DFT results

Within HISS, a regular C-C bond with added 2 H near the interface of SiO2 on the polar faces of 4H-SiC (model 4) (1.1 Å inside 4H-SiC from interface 1, SiO2/4H-SiC on the (0001) Si face) (remark: one site in one model; a metastable level in HSE06; the passivant doesn't stay bonded at the defect; the defect moves or rebonds away from this site; the same calculation in HSE06 missed its lab check) is found to have a thermodynamic transition level ε(+4/+3) relative to the 4H-SiC valence band maximum of 0.40 eV.